DFT results

compound, space group, case, theory, surface energy σ [J/m²]
Mg2RhGe2, C2/m, (010) surface, r²SCAN, 1.08